DFT results

At the GGA-PBEsol level, CdHg3Se3Te (R3m) shows a ρ of 7.448 g/cm3, an avg. NN distance rNN of 2.668 Å, a lattice parameter along the a axis of 8.789 Å, a c lattice constant of 10.79 Å and a mean Hg-site bond distance (CN = 4) of 2.698 Å.

At the r²SCAN level, LiAg4Cl5 (I4/m) shows a ρ of 4.955 g/cm3, an avg. NN distance rNN of 2.663 Å, a lattice parameter along the a axis of 8.679 Å, a c lattice constant of 5.479 Å and a d_avg (Cl site to first-shell neighbours) of 2.682 Å.

At the r²SCAN level, NaLiMgCl4 (P2/m) shows a ρ of 2.146 g/cm3, an avg. NN distance rNN of 2.551 Å, a lattice parameter along the a axis of 6.336 Å, a lattice parameter b of 3.703 Å, a c lattice constant of 6.841 Å and a lattice angle β of the conventional cell of 109.1 deg.

According to r²SCAN, Sc6HfZrCu4 (I4/mmm) has a ρ of 5.743 g/cm3, an avg. NN distance rNN of 2.869 Å, a lattice parameter along the a axis of 4.553 Å, a c lattice constant of 22.14 Å, an average nearest-neighbor distance around Hf (CN = 12) of 3.216 Å and an average nearest-neighbor distance around Zr (CN = 12) of 3.216 Å.

At the r²SCAN level, Sc6Sn2N (Fm-3m) shows a ρ of 4.791 g/cm3, an avg. NN distance rNN of 2.413 Å, a lattice parameter along the a axis of 8.973 Å and a mean N-site bond distance (CN = 6) of 2.195 Å.

At the r²SCAN level, Cr3Rh (Pm-3m) shows a ρ of 8.868 g/cm3, an avg. NN distance rNN of 2.578 Å, a lattice parameter along the a axis of 3.646 Å and a mean Cr-site bond distance (CN = 12) of 2.578 Å.

At the HSE06 level, Ag3Sb11 (Cm) shows a ρ of 5.810 g/cm3, an avg. NN distance rNN of 2.814 Å, a lattice parameter along the a axis of 15.37 Å, a lattice parameter b of 9.077 Å, a c lattice constant of 7.752 Å and a lattice angle β of the conventional cell of 118.5 deg.

At the r²SCAN level, LaAgNiZn (R3m) shows a ρ of 7.587 g/cm3, an avg. NN distance rNN of 2.683 Å, a lattice parameter along the a axis of 4.350 Å, a c lattice constant of 14.86 Å and a mean Ag-site bond distance (CN = 10) of 2.879 Å.

At the r²SCAN level, NiCu3 (Pm-3m) shows a ρ of 9.301 g/cm3, an avg. NN distance rNN of 2.506 Å, a lattice parameter along the a axis of 3.544 Å and a mean Ni-site bond distance (CN = 12) of 2.506 Å.

According to GGA-PBEsol, AuHg2BSe2S2 (Pmn2_1) has a ρ of 7.934 g/cm3, an avg. NN distance rNN of 2.171 Å, a lattice parameter along the a axis of 7.908 Å, a lattice parameter b of 6.605 Å, a c lattice constant of 6.660 Å and a mean Au-site bond distance (CN = 4) of 2.627 Å.

According to r²SCAN, SrCaCl4 (P4/mmm) has a ρ of 2.784 g/cm3, an avg. NN distance rNN of 2.945 Å, an average nearest-neighbor distance around Sr (CN = 8) of 3.000 Å and an average nearest-neighbor distance around Ca (CN = 8) of 2.933 Å.

At the r²SCAN+D3(BJ) level, SnTa2S4Se2 (C2/m) shows a ρ of 6.514 g/cm3, an avg. NN distance rNN of 2.535 Å, a lattice parameter along the a axis of 12.18 Å, a lattice parameter b of 3.259 Å, a c lattice constant of 10.39 Å and a lattice angle β of the conventional cell of 108.6 deg.